Calculated properties

Formula  Symmetry  System  Functional  Distance from the C atom to its nearest neighbour, Y (charge -2) [Å]  Displacement of the C atom from the lattice site (charge -2) [Å]
cubic Y2O3  Ia-3  C on O's site  HSE06 hybrid DFT  2.21  0.10